First-principles data

| crystal | space group | functional | width of the hyperbolic range of photon energy [eV] | chroma C* | lightness L* | redness a* | yellowness b* | least plasma energy over polarisations [eV] |
|---|---|---|---|---|---|---|---|---|
| orthorhombic MnPt2Si | Pmmm, no. 47 | DFT (r2SCAN) | 0.00 | 4 | 77 | 3 | 2 | 3.34 |
| monoclinic AuRhLa2 | P21/m, no. 11 | DFT (r2SCAN) | 0.00 | 2 | 76 | -1 | -2 | 3.54 |
| Lu5Co2B6 | R-3m | DFT (r2SCAN) | 0.00 | 5 | 75 | -3 | -3 | 1.57 |
| hexagonal Ir3ScB2 | P-62m, no. 189 | DFT (r2SCAN) | 0.00 | 2 | 73 | 2 | -1 | 3.30 |